First-principles data

Q: What does r²SCAN+rVV10 give for orthorhombic sodium tetrabromogallate (Pnma)?
A: The Ga quadrupolar coupling magnitude is 7.58 MHz and the highest pure quadrupole resonance frequency of gallium is 4.28 MHz.

Q: What does r²SCAN + spin-orbit coupling give for rhombohedral ordered K0.5Na0.5Br (R-3m)?
A: The hole-band spin splitting is 0.00 meV, the valence-band spin-splitting constant is 0.00 eV Å, the spin-splitting energy ΔE (CB) is 0.00 meV and the spin-splitting strength α in the conduction band is 0.00 eV Å.